Q: What does DFT (LDA) give for Mo3Nb2Ti (space group Cmm2, orthorhombic) ((100) biaxial strain, ε = +3.6%)?
A: The density of states within about 0.2 eV of the Fermi level is 1.084 states/eV per atom.

Q: What does OFR2 give for WV (space group Fd-3m, cubic)?
A: The density of states within about 0.2 eV of the Fermi level is 0.926 states/eV per atom and the mean Fermi velocity is 4.970 10⁵ m/s.

Q: What does rSCAN give for NbHfK2O6 (space group Fm-3m, cubic)?
A: The density of states within about 0.2 eV of the Fermi level is 0.507 states/eV per atom.

Q: What does r2SCAN+rVV10 give for Ni2Nb (space group Immm, orthorhombic)?
A: The density of states within about 0.2 eV of the Fermi level is 0.688 states/eV per atom and the mean Fermi velocity is 3.885 10⁵ m/s.

Q: What does hybrid DFT (HSE06) give for Hf2PtPd (space group P4/mmm)?
A: The density of states within about 0.2 eV of the Fermi level is 0.648 states/eV per atom and the mean Fermi velocity is 6.122 10⁵ m/s.

Task: estimate the r2SCAN+D3(BJ) result for Pd2W (space group Immm, orthorhombic).
Answer: density of states within about 0.2 eV of the Fermi level 0.528 states/eV per atom and mean Fermi velocity 5.305 10⁵ m/s

Task: estimate the HISS+SOC result for Cu3Si2 (space group C2/m) (on the lattice of Cu3Ga2).
Answer: density of states within about 0.2 eV of the Fermi level 0.234 states/eV per atom

Q: What does DFT (LDA) give for TaRh2Ru (space group P4/mmm) (on the lattice of TaRh2Ni)?
A: The density of states within about 0.2 eV of the Fermi level is 0.709 states/eV per atom and the mean Fermi velocity is 5.207 10⁵ m/s.

Q: What does hybrid DFT (HSE06) give for ε-Ti2N?
A: The density of states within about 0.2 eV of the Fermi level is 0.357 states/eV per atom.

Task: estimate the rVV10 result for Ti2HfC2 (space group R-3m, rhombohedral).
Answer: density of states within about 0.2 eV of the Fermi level 0.589 states/eV per atom

Q: What does SCAN give for VPdNi2Ge2 (space group P4mm)?
A: The density of states within about 0.2 eV of the Fermi level is 0.857 states/eV per atom.

Q: What does DFT (r2SCAN) give for Nb3Ta2CN4 (space group P3m1, trigonal)?
A: The density of states within about 0.2 eV of the Fermi level is 0.282 states/eV per atom.

Q: What does DFT (LDA) give for Ga2CuRu (space group Fm-3m, cubic)?
A: The density of states within about 0.2 eV of the Fermi level is 0.463 states/eV per atom, the mean Fermi velocity is 6.453 10⁵ m/s, the shear modulus (Hill average) is 24.93 GPa, the Young's modulus (Hill average) is 71.65 GPa, the elastic constant C11 is 190.7 GPa and the elastic constant C12 is 188.7 GPa.

Task: estimate the DFT (LDA) result for CuAu2Pt3 (space group P-3m1, trigonal) (ε_[1-100] = -0.5%, uniaxial).
Answer: density of states within about 0.2 eV of the Fermi level 0.554 states/eV per atom

Q: What does MS-B86bl give for Mo2SnCGe2 (space group I-4m2, tetragonal)?
A: The density of states within about 0.2 eV of the Fermi level is 0.568 states/eV per atom.

Task: estimate the DFT (r2SCAN) result for Ir3W (space group Pm-3m, cubic).
Answer: density of states within about 0.2 eV of the Fermi level 0.662 states/eV per atom and mean Fermi velocity 4.757 10⁵ m/s

Q: What does AM05 give for MgNbCo2 (space group P4/mmm)?
A: The density of states within about 0.2 eV of the Fermi level is 0.881 states/eV per atom, the spin polarisation near the Fermi level is 24.13 % and the largest spin moment on one atom is 0.293 μB.

Q: What does PBEsol+SOC give for Fe6Ga2C (space group P4/mmm)?
A: The density of states within about 0.2 eV of the Fermi level is 0.757 states/eV per atom, the largest spin moment on one atom is 2.291 μB and the largest orbital moment on one atom, in size is 0.065 μB.

Task: estimate the DFT (PBEsol) result for VZrB4 (space group P6/mmm, hexagonal).
Answer: density of states within about 0.2 eV of the Fermi level 0.309 states/eV per atom, Drude plasma energy (mean over directions) 5.751 eV, Drude plasma energy (in the basal plane) 6.071 eV, Drude plasma energy (along c) 5.049 eV, resistivity times mean free path, ρλ (mean over directions) 9.103 10⁻¹⁶ Ω m² and resistivity times mean free path, ρλ (in the basal plane) 8.216 10⁻¹⁶ Ω m²

Q: What does hybrid DFT (HSE06) give for AgRu (space group Pm-3m, cubic)?
A: The density of states within about 0.2 eV of the Fermi level is 1.251 states/eV per atom and the mean Fermi velocity is 4.334 10⁵ m/s.

Q: What does rVV10 give for PtV3N (space group Pm-3m, cubic)?
A: The density of states within about 0.2 eV of the Fermi level is 0.982 states/eV per atom.

Q: What does DFT (r2SCAN) give for Sn2Al3RuSc3 (space group P-62m, hexagonal)?
A: The density of states within about 0.2 eV of the Fermi level is 0.273 states/eV per atom.

Task: estimate the rSCAN result for RhTi2 (space group Fd-3m, cubic).
Answer: density of states within about 0.2 eV of the Fermi level 1.735 states/eV per atom

Q: What does DFT (r2SCAN) give for La4IrZn3 (space group P4/mmm)?
A: The density of states within about 0.2 eV of the Fermi level is 0.721 states/eV per atom.